DFT results

1. orthorhombic Y3BiO6 in Pca21: r2SCAN+rVV10 ΔHf -3.25 eV atom⁻¹
2. hexagonal Ti3NbGe2 in P-62m: r2SCAN ΔHf -0.66 eV atom⁻¹
3. orthorhombic Zr2GeO2 in Pmmn: r2SCAN ΔHf -2.44 eV atom⁻¹
4. La2PdSiO6 in Pnma: r2SCAN+rVV10 ΔHf -2.97 eV atom⁻¹
5. tetragonal BiSc3Te6 in P4/mmm: r2SCAN+rVV10 ΔHf -0.87 eV atom⁻¹
6. orthorhombic BPO4 in C2221: r2SCAN0 ΔHf -2.54 eV atom⁻¹
7. rhombohedral Mg10Mn9FeGe10O40 in R-3m: r2SCAN+U ΔHf -2.31 eV atom⁻¹
8. TiVO4(NO3) in Pbca: r2SCAN+rVV10 ΔHf -1.98 eV atom⁻¹
9. Mn2WAl in Fm-3m: r2SCAN ΔHf -0.08 eV atom⁻¹
10. triclinic BaV2O2F8 in P-1: HSE06 ΔHf -3.15 eV atom⁻¹
11. Sr2Cu2IrO5 in Cmmm: r2SCAN ΔHf -1.59 eV atom⁻¹
12. tetragonal Ti4MnIn2Al in P4/mmm: r2SCAN ΔHf -0.30 eV atom⁻¹